Calculated properties

Cs3Fe4O7(OH)·H2O in P1 was studied in PBE, where its crystal density equals 4.26 g/cm3, its formation energy with respect to competing phases equals -18 meV per atom and its cohesive energy (E$_{coh}$) equals 4.37 eV/atom.